Simulation summary

crystal; space group; case; theory; remark; common logarithm of the equilibrium P-to-host atom ratio in solid solution at 100 °C; common logarithm of the equilibrium P-to-host atom ratio in solid solution at 400 °C; common logarithm of the equilibrium P-to-host atom ratio in solid solution at 800 °C
OsAl; Pm-3m; interstitial P, under 1 bar of P2, if no compound forms; PBEsol on rescaled r²SCAN geometries; not checked against measurements; -38.6; -23.7; -16.7
MoN; Pnma; Pᵢ center, P kicks out one N and occupies its site, P2 partial pressure of 1 bar, neglecting compound formation; r2SCAN; "not checked against measurements; the defect's cell may have distorted, which slightly raises its energy; the small cell strains the interstitial, raising its energy"; -54.1; -32.1; -21.9
Mo₃Si; Pm3̄n; Pᵢ center, P2 partial pressure of 1 bar, provided no compound precipitates; r2SCAN; not checked against measurements; -65.1; -37.9; -25.2